* MnAl6 (Cmcm), -1.5% uniaxial strain along [001]: PBEsol+DMFT largest local d moment surviving at long times in the paramagnet 0.225 μB, maximum equal-time d-shell moment 1.883 μB, quasiparticle mass enhancement factor m*/m_b 1.200
* Cl₆GaRu (R-3, No. 148), under biaxial strain of -1.5% in the (0001) plane: PBEsol+DMFT largest local d moment surviving at long times in the paramagnet 0.893 μB, maximum equal-time d-shell moment 1.459 μB
* AlCoPd₆ (P4/mmm, No. 123): PBEsol+DMFT (remark: not the ground state) largest local d moment surviving at long times in the paramagnet 1.839 μB, maximum equal-time d-shell moment 1.963 μB
* BaFeO₈S₂ (P-3m1, No. 164), [0001] axis strained by +1.5%, remaining dimensions unchanged: PBEsol+DMFT largest local d moment surviving at long times in the paramagnet 3.874 μB, maximum equal-time d-shell moment 3.890 μB